At the DFT (r2SCAN) level, Te at the Se position in NiAs-type TiSe (1 out of 18) shows a substitution energy of 1.34 eV.